DFT results

1. Mo1 S2 Se2 Sn1 (P-6m2), under biaxial strain of +3% in the (0001) plane: rev-vdW-DF2 computed bandgap 0.00 eV
2. In2SeS (P3m1), at 4.5 GPa: LDA V/N 23.8 A^3/atom
3. Al1 Mn1 Pt1 Sn1 (F-43m): PBE V/N 17.4 A^3/atom
4. Al1 Ga1 N2 (P3m1): PBE0@PBE computed bandgap 4.88 eV
5. Pb2HfZrO6 (R3m), at 6 GPa: PBE CBM effective mass 0.34 m₀
6. Hf2 O8 Si1 Sn1 (Immm): MACE-MPA-0 (machine-learned potential) frequency of the lowest Γ-point optical mode (negative values denote imaginary frequencies) 54.86 1/cm
7. Se1 Zn1 (P63mc), lattice fixed to that of ZnS: HSE06@PBE computed direct band gap 3.202 eV [measured: unstrained Se1 Zn1 (wurtzite, P63mc): band gap = 2.8 eV (0 K, direct)]
8. CuAlCr2Te6 (R3): LDA V/N 23.4 A^3/atom